Computed values

## CeLi<sub>2</sub>I<sub>6</sub> (P-31m, No. 162)
r²SCAN+rVV10 results
formation energy: -1.33 eV/atom

## Y2C2HCl (C2/m)
r²SCAN+rVV10 results
formation energy: -1.09 eV/atom

## scandium oxyhydroxide (R3m, No. 160)
r²SCAN+rVV10 results
formation energy: -2.82 eV/atom
observed: ScO(OH) (orthorhombic): formation enthalpy = -1093.3 kJ/mol (298 K)

## ordered CaMg<sub>0.5</sub>Hg<sub>0.5</sub> (Fm-3m, No. 225)
DFT-PBEsol results
formation energy: -0.34 eV/atom